First-principles data

r²SCAN ΔSCF gives a-In–Ga–Zn–O with cation ratio In:Ga:Zn = 2:1:3 (quenched sample no. 4, free of defects) (remark: such values missed their lab check; a learned potential made the glass) a change in the mean binding-energy difference O 1s less In 3d (relative to crystalline In2O3) of -0.07 eV, a change in the mean binding-energy difference O 1s less Ga 2p (relative to crystalline β-Ga2O3) of -0.56 eV and a change in the mean binding-energy difference O 1s less Zn 2p (relative to crystalline ZnO) of -0.51 eV.
LAK ΔSCF on r²SCAN geometries gives indium gallium oxide (amorphous, 3 In per 1 Ga) (quenched sample no. 6, free of defects) (remark: such values missed their lab check; a learned potential made the glass) a change in the mean binding-energy difference O 1s less In 3d (relative to crystalline In2O3) of -0.03 eV and a change in the mean binding-energy difference O 1s less Ga 2p (relative to crystalline β-Ga2O3) of -0.46 eV.